First-principles data

When PuRuB4 (plutonium ruthenium boride) (Cmmm, No. 65) is calculated with r2SCAN-L (remark: not the ground state), the total magnetic moment per atom is 0.77 μB/atom.
When VMnS4 (vanadium manganese sulfide) (P-1, No. 2) is calculated with rVV10 (remark: doubtful), the total magnetic moment per atom is 0.31 μB/atom.